First-principles data

With DFT-PBEsol, we obtain for NbPd4 [I4/m, No. 87] ((001)-plane biaxial strain: -1.5%, cell clamped out of plane) a lowest Γ-point phonon frequency excluding acoustic modes (imaginary reported as negative) of 148.4 cm^-1.

Calculations on TaPt5 [Cmmm, No. 65] (P = 8 GPa) with EAM (force field) yield a lowest Γ-point phonon frequency excluding acoustic modes (imaginary reported as negative) of 90.91 cm^-1.

Calculations on Cd2HgZnSe4 [Cm] (+1.6% biaxial strain in the (001) plane) with DFT-r2SCAN yield a lowest Γ-point phonon frequency excluding acoustic modes (imaginary reported as negative) of 25.97 cm^-1.

Calculations on NaZnSeH [R-3m, No. 166] ((11-20) biaxial strain, ε = +0.75%) with DFT-PBEsol yield a lowest Γ-point phonon frequency excluding acoustic modes (imaginary reported as negative) of 46.93 cm^-1, an orientationally averaged electronic relative permittivity εr,∞ of 5.213 and an isotropically averaged refractive index n(λ → ∞) of 2.283.

With DFT-PBEsol, we obtain for Sc2BAlN4 [P3m1, No. 156] a lowest Γ-point phonon frequency excluding acoustic modes (imaginary reported as negative) of -171.0 cm^-1, an orientationally averaged electronic relative permittivity εr,∞ of 6.341, an isotropically averaged refractive index n(λ → ∞) of 2.518 and a linear birefringence (e-ray index minus o-ray index) of -0.160.

With DFT-r2SCAN, we obtain for Ti2VSi2 [P4/mbm, No. 127] (uniaxially strained by -1% along [110]) a lowest Γ-point phonon frequency excluding acoustic modes (imaginary reported as negative) of 148.9 cm^-1.

With PET-MAD-S 1.6 (machine-learned potential), we obtain for ordered SrTe0.2Se0.8 [I4/mmm, No. 139] (P = 1 GPa) a lowest Γ-point phonon frequency excluding acoustic modes (imaginary reported as negative) of 39.35 cm^-1.

With DFT-r2SCAN, we obtain for NiAs-type MgTe ((11-20) biaxial strain, ε = -3%) a lowest Γ-point phonon frequency excluding acoustic modes (imaginary reported as negative) of 99.76 cm^-1, an orientationally averaged electronic relative permittivity εr,∞ of 7.645 and an isotropically averaged refractive index n(λ → ∞) of 2.765.

With vdW-DF-cx, we obtain for ordered CuGa0.5Al0.5Se2 [I-42m, No. 121] a lowest Γ-point phonon frequency excluding acoustic modes (imaginary reported as negative) of 44.55 cm^-1.

With SevenNet-l3i5 (machine-learned potential), we obtain for Mn2P [P4/nmm] (remark: not the ground state) a lowest Γ-point phonon frequency excluding acoustic modes (imaginary reported as negative) of 109.6 cm^-1.

With DFT-r2SCAN, we obtain for Mg3Sc2Rh [P4/mmm, No. 123] a lowest Γ-point phonon frequency excluding acoustic modes (imaginary reported as negative) of 92.97 cm^-1.

With DFT-r2SCAN, we obtain for WRuCoPt [Pmmm, No. 47] a lowest Γ-point phonon frequency excluding acoustic modes (imaginary reported as negative) of 67.58 cm^-1.

With SevenNet-0 (machine-learned potential), we obtain for AuIn3Sb2Te2 [P-4m2, No. 115] (keeping the AgIn3Sb2Te2 lattice) a lowest Γ-point phonon frequency excluding acoustic modes (imaginary reported as negative) of 22.11 cm^-1.

With DFT-r2SCAN, we obtain for SrCaCdAsSb [Cmc21, No. 36] (uniaxially strained by -1% along [100]) a lowest Γ-point phonon frequency excluding acoustic modes (imaginary reported as negative) of 51.52 cm^-1.

With DFT (LDA), we obtain for CaScNi2Ga2 [P-3m1, No. 164] a lowest Γ-point phonon frequency excluding acoustic modes (imaginary reported as negative) of 98.91 cm^-1.

With DFT-PBEsol, we obtain for CoPt4Ni [P4/mmm, No. 123] (uniaxially strained by +1.5% along [100]) a lowest Γ-point phonon frequency excluding acoustic modes (imaginary reported as negative) of 68.19 cm^-1.

With rVV10, we obtain for ZrTiTe4Br4 [C2] a lowest Γ-point phonon frequency excluding acoustic modes (imaginary reported as negative) of 47.32 cm^-1.

With DFT-HSE06, we obtain for Zn3Cd2HgTe6 [P3m1] a lowest Γ-point phonon frequency excluding acoustic modes (imaginary reported as negative) of 19.69 cm^-1.

With DFT (LDA), we obtain for Ba2SeH2 [P-3m1, No. 164] a lowest Γ-point phonon frequency excluding acoustic modes (imaginary reported as negative) of 74.74 cm^-1.

Calculations on LuBr2Cl [P1, No. 1] with optB88-vdW yield a lowest Γ-point phonon frequency excluding acoustic modes (imaginary reported as negative) of 50.11 cm^-1.

Calculations on MoSi2-type Au2Al ((001) biaxial strain, ε = +0.5%) with HSE12 yield a lowest Γ-point phonon frequency excluding acoustic modes (imaginary reported as negative) of 88.70 cm^-1.

Calculations on BiSbO4 [I41/a, No. 88] with HISS yield a lowest Γ-point phonon frequency excluding acoustic modes (imaginary reported as negative) of 63.75 cm^-1.

Calculations on PtO2 [P63mc] (-1% biaxial strain in the (0001) plane) with rev-vdW-DF2 yield a lowest Γ-point phonon frequency excluding acoustic modes (imaginary reported as negative) of 29.81 cm^-1, a directionally averaged lattice thermal conductivity κL at 300 K of 264.5 W/(m·K), a κ_lat ⊥ c at 300 K of 395.2 W/(m·K) and an average κL at 300 K (isotopically pure) of 282.2 W/(m·K).

With PET-OMat-S (machine-learned potential), we obtain for NiZrF6 [Fm-3m, No. 225] ((001) biaxial strain, ε = -0.75%) a lowest Γ-point phonon frequency excluding acoustic modes (imaginary reported as negative) of -44.23 cm^-1.